First-principles data

At the r²SCAN+U+rVV10 level, K2Cu2MnCl6 (C2/m, #12) shows an unsigned quadrupole coupling constant (QCC) of Cu of 62.4 MHz, a position of the highest-frequency peak in the copper NQR spectrum of 31.2 MHz, an electric field gradient V_zz at Mn of 1.63 ×10²¹ V/m², a quadrupole asymmetry parameter for manganese of 0.41, an unsigned quadrupole coupling constant (QCC) of Mn of 13.0 MHz and a position of the highest-frequency peak in the manganese NQR spectrum of 3.79 MHz. According to r²SCAN+rVV10, Cs2Na2ThSe4 (C2/m, #12) has an unsigned quadrupole coupling constant (QCC) of Na of 0.905 MHz, a position of the highest-frequency peak in the sodium NQR spectrum of 0.461 MHz, an electric field gradient V_zz at Th of 18.2 ×10²¹ V/m², a quadrupole asymmetry parameter for thorium of 0.31, an unsigned quadrupole coupling constant (QCC) of Th of 1368 MHz and a position of the highest-frequency peak in the thorium NQR spectrum of 403 MHz.